crystal & symmetry & functional & E_f [eV atom⁻¹] \\
\hline
LiHf2N3 & P-3m1 & PET-OMAD-S (machine-learned potential) & -1.67 \\
CaCu2Si & P63/mmc & PBEsol & -0.34 \\
Nb3VW2 & P3m1 & RPA@r²SCAN & 0.00 \\
InGa4AlSb6 & P3m1 & MACE-MPA-0 (machine-learned potential) & -0.15 \\
ordered In0.75Ga0.25Sb & Pm & r2SCAN & -0.22 \\
Cd7S5Te2 & R3m & PET-MAD-S 1.6 (machine-learned potential) & -0.72 \\
V3N2 & R-3c & MACE-MPA-0 (machine-learned potential) & -1.08 \\
AgPdZn2 & P4/mmm & r2SCAN & -0.30 \\
BaLa2Se3 & P-3m1 & LDA & -2.06 \\
TiPtSi & P-62m & PET-OMat-S (machine-learned potential) & -0.95 \\
AlSbO3 & R3m & MACE-MPA-0 (machine-learned potential) & -2.18 \\
NbPd2Pt & P4/mmm & PBEsol & -0.42 \\